{"formula": "ZrRhCuSi2", "sg": "I-4m2", "case": "neutral Cu vacancy, 25-atom cell", "xc": "HISS", "near-Fermi-level density of states (DOS, window half-width ≈ 0.4 eV) [states/eV per atom]": 0.354}
{"formula": "delafossite copper aluminum oxide", "sg": "R-3m, #166", "xc": "PBEsol+DMFT", "maximum long-time d-shell magnetic moment in the paramagnetic phase [μ_B]": 0.006, "maximum instantaneous local moment of a d shell [μ_B]": 0.365}